Simulation summary

r2SCAN ΔSCF run on hafnon (HfSiO4), silicon–titanium defect pair (Si_Hf–Ti_Hf), charge 0, atom: Si with 5 O at 1.72 to 1.91 Å and 1 Si at 2.55 Å, part of the defect (remark: such values missed their lab check; the frozen core may make Si's shifts 10 to 20% too large) finished: Si 2p core-level shift relative to the perfect crystal = 2.32 eV, initial-state term of ΔEB(Si 2p) (defective minus perfect crystal) = 2.64 eV, core-hole screening component of the silicon 2p XPS chemical shift vs. the defect-free crystal = -0.32 eV
r2SCAN ΔSCF on HSE06 geometries run on Si3N4 on Si(001), Si atom (bonded to 4 N at 1.72 to 1.78 Å; 2.7 Å from the defect's centre; 3.8 Å into the amorphous Si3N4 from the interface) at an N vacancy (charge +1; 1.6 Å into the amorphous Si3N4 from the interface) in a stack (remark: atoms' shifts narrowly missed their lab check; one small model of the interface; the frozen core made Si's shifts 12% too large in test molecules; includes this model's interface dipole) finished: silicon 2p core-electron binding energy relative to its average inside the Si with the defect absent = 3.06 eV
PBEsol ΔSCF on HSE06 geometries run on SiO2/strained-Si0.75Ge0.25(110) (in-plane lattice constant of Si), Si atom (bonded to 1 F at 1.60 Å and 3 Si at 2.34 to 2.36 Å; bonded to the added F; 0.8 Å into the Si0.75Ge0.25 from the interface) at a Si dangling bond (backed by three Si, a centre of the Pb family) with added F (charge 0; 0.1 Å into the Si0.75Ge0.25 from the interface) in a stack (remark: atoms' shifts narrowly missed their lab check; one small model of the interface; the frozen core made Si's shifts 12% too large in test molecules) finished: Si 2p core-level shift (CLS) from the mean binding energy inside the Si0.75Ge0.25 in the absence of the defect = 0.72 eV, ΔE_init(Si 2p) relative to the mean binding energy inside defect-free Si0.75Ge0.25 = 0.28 eV, contribution of final-state effects to the silicon 2p XPS peak shift from the mean position inside the Si0.75Ge0.25 without the defect = 0.44 eV
PBEsol ΔSCF on r2SCAN geometries run on 4H-SiC, aluminum replacing carbon, 4H polytype, charge -1, on the C site with 4 Si at 1.89 Å, atom: Si with 3 C at 1.89 Å and 1 Al at 2.18 Å, 2.2 Å from the defect (remark: such values missed their lab check; metastable, as the same atoms form a lower defect; the frozen core may make Si's shifts 10 to 20% too large) finished: Si 2p core-level shift relative to the same site in the perfect crystal = -1.59 eV, Si 2p core-level binding energy shift relative to the average over Si sites in the perfect crystal = -1.57 eV
HSE06 ΔSCF run on SiO2 on (111)-oriented Si, Si atom (bonded to 4 Si at 2.36 to 2.42 Å; 2.4 Å from the defect's centre; 1.5 Å into the Si from the interface) at a Si vacancy (charge 0; 0.9 Å into the Si from the interface) in a stack (remark: atoms' shifts narrowly missed their lab check; one small model of the interface; the frozen core made Si's shifts 12% too large in test molecules) finished: Si 2p binding energy shift with respect to the same atom without the defect = -0.02 eV
PBEsol ΔSCF on r2SCAN geometries run on B3 AlAs, silicon–vacancy defect pair (Si_Al–V_Al), charge -2, atom: Si with 4 As at 2.33 to 2.42 Å, part of the defect (remark: such values missed their lab check; one k-point can split like atoms by about 0.3 eV; the frozen core may make Si's shifts 10 to 20% too large) finished: Si 2p XPS chemical shift vs. Si on the Al site (q = +1) = -1.04 eV
PBEsol ΔSCF on HSE06 geometries run on 4H-SiC with a nitrided SiO2 dielectric on its polar faces, Si atom (bonded to 2 O at 1.64 to 1.66 Å, 1 N at 1.80 Å and 1 Si at 2.58 Å; 1.5 Å from the defect's centre; 2.6 Å into the amorphous SiO2 from the interface at the Si face (0001) of 4H-SiC) at an O vacancy (charge 0; 3.9 Å into the amorphous SiO2 from the interface at the Si face (0001) of 4H-SiC) in a stack (remark: atoms' shifts narrowly missed their lab check; one small model of the interface; the frozen core made Si's shifts 12% too large in test molecules) finished: Si 2p binding energy shift with respect to the same atom without the defect = -0.64 eV, initial-state contribution to the Si 2p core-level shift relative to the same atom without the defect = -0.07 eV, contribution of final-state screening to the silicon 2p XPS shift compared with the same atom without the defect = -0.57 eV
PBEsol ΔSCF on r2SCAN geometries run on beta-Si3N4, magnesium–silicon defect pair (Mg_Si–Si_N), charge -1, on the N site with 3 Si at 1.73 Å, atom: Si with 2 N at 2.11 to 2.71 Å, 2 Si at 2.18 to 2.19 Å and 1 Mg at 2.50 Å, part of the defect (remark: such values missed their lab check; the frozen core may make Si's shifts 10 to 20% too large) finished: Si 2p core-level shift relative to the perfect crystal = -3.91 eV
HSE06 ΔSCF run on HfO2/SiO2 gate stack on Si0.75Ge0.25(001) biaxially strained to Si, Si atom (bonded to 1 O at 1.66 Å and 3 Si at 2.38 to 2.47 Å; 2.0 Å from the defect's centre; 0.4 Å into the Si0.75Ge0.25 from the Si0.75Ge0.25/SiO2 interface at the channel's upper face) at an O vacancy with added F (charge -1; 0.6 Å into the amorphous SiO2 from the Si0.75Ge0.25/SiO2 interface at the channel's upper face) in a stack (remark: atoms' shifts narrowly missed their lab check; one small model of the interface; the alloy is an ordered stand-in; the frozen core made Si's shifts 12% too large in test molecules) finished: Si 2p binding energy shift with respect to the same atom without the defect = -1.23 eV
PBEsol ΔSCF on HSE06 geometries run on Si4O5N2 on (001)-oriented Si, Si atom (bonded to 1 O at 1.64 Å and 3 Si at 2.36 to 2.48 Å; 2.5 Å from the defect's centre; 1.1 Å into the Si from the interface) at a regular Si-Si bond with added F (charge -1; 1.0 Å into the Si from the interface) in a stack (remark: atoms' shifts narrowly missed their lab check; one small model of the interface; atoms move off their sites; a bond of the stack has broken; the frozen core made Si's shifts 12% too large in test molecules) finished: Si 2p binding energy shift with respect to the same atom without the defect = -0.46 eV, initial-state contribution to the Si 2p core-level shift relative to the same atom without the defect = -0.45 eV, contribution of final-state screening to the silicon 2p XPS shift compared with the same atom without the defect = -0.01 eV
r2SCAN ΔSCF on HSE06 geometries run on epi-Si0.5Ge0.5 on (001) Si with no strain relaxation, Si atom (bonded to 2 Si at 2.36 to 2.50 Å and 1 Ge at 2.40 Å; 2.0 Å from the defect's centre; 3.5 Å into the Si0.5Ge0.5 from the interface) at a Si vacancy (charge 0; 4.9 Å into the Si0.5Ge0.5 from the interface) in a stack (remark: atoms' shifts narrowly missed their lab check; one small model of the interface; the frozen core made Si's shifts 12% too large in test molecules) finished: Si 2p core-level shift (CLS) from the mean binding energy inside the Si0.5Ge0.5 in the absence of the defect = 0.04 eV
HSE06 ΔSCF on r2SCAN geometries run on diamond cubic Si [Fd-3m], selenium–nickel defect pair (Se_Si–Ni_i), charge +2, atom: Si with 3 Si at 2.35 Å and 1 Se at 2.49 Å, 2.5 Å from the defect (remark: such values missed their lab check; one k-point can split like atoms by about 0.3 eV; the frozen core may make Si's shifts 10 to 20% too large; less sure, as charge may have moved towards the hole) finished: Si 2p core-level shift relative to the perfect crystal = 1.44 eV
r2SCAN ΔSCF run on hexagonal La2O3 [P-3m1], Si on La's site next to Si on La's site, charge 0, atom: Si with 3 O at 1.72 to 1.81 Å and 1 La at 3.23 Å, part of the defect (remark: such values missed their lab check; the frozen core may make Si's shifts 10 to 20% too large) finished: Si 2p XPS chemical shift vs. Si on the La site (q = +1) = -1.64 eV, initial-state term of ΔEB(Si 2p) (reference: Si on the La site, defect charge +1) = -1.04 eV, final-state screening term in ΔEB(Si 2p) relative to Si_La(q = +1) = -0.60 eV
r2SCAN ΔSCF on HSE06 geometries run on HfO2/SiO2 doped with La on (001)-oriented Si, Si atom (bonded to 1 P at 2.33 Å and 3 Si at 2.35 to 2.37 Å; bonded to the added P; 1.8 Å into the Si from the Si/SiO2 interface at the channel's lower face) at a Si dangling bond (backed by two Si and one O) with P in place of the Si (charge 0; 0.3 Å into the Si from the Si/SiO2 interface at the channel's lower face) in a stack (remark: atoms' shifts narrowly missed their lab check; one small model of the interface; the frozen core made Si's shifts 12% too large in test molecules) finished: Si 2p binding energy shift with respect to the same atom without the defect = 0.27 eV
r2SCAN ΔSCF on HSE06 geometries run on HfO2 on (001)-oriented Si, Si atom (bonded to 1 P at 2.20 Å and 3 Si at 2.37 to 2.42 Å; bonded to the added P; 1.6 Å into the Si from the interface) at a Si dangling bond (backed by two Si and one O) with P in place of the Si (charge -2; 0.4 Å into the Si from the interface) in a stack (remark: atoms' shifts narrowly missed their lab check; one small model of the interface; includes a wider rearrangement of the stack; the frozen core made Si's shifts 12% too large in test molecules) finished: silicon 2p core-electron binding energy relative to its average inside the Si with the defect absent = -0.27 eV
PBEsol ΔSCF on HSE06 geometries run on pseudomorphic Si on Si0.75Ge0.25(001), Si atom (bonded to 1 H at 1.67 Å, 3 Si at 2.34 Å and 1 Ge at 2.59 Å; bonded to the added H; 7.8 Å into the Si0.75Ge0.25 from the other interface) at interstitial H (charge -1; 7.7 Å into the Si0.75Ge0.25 from the interface) in a stack (remark: atoms' shifts narrowly missed their lab check; one small model of the interface; the frozen core made Si's shifts 12% too large in test molecules) finished: Si 2p binding energy shift with respect to the same atom without the defect = -0.39 eV, initial-state contribution to the Si 2p core-level shift relative to the same atom without the defect = -0.43 eV, contribution of final-state screening to the silicon 2p XPS shift compared with the same atom without the defect = 0.04 eV